DFT results

Formula & Space group & Theory & ΔH$_f$ [eV per atom] \\
\hline
VW$_3$N$_4$ & Pm & r²SCAN+SOC & -0.40 \\
InGeS3 & P-31m & rVV10 & -0.48 \\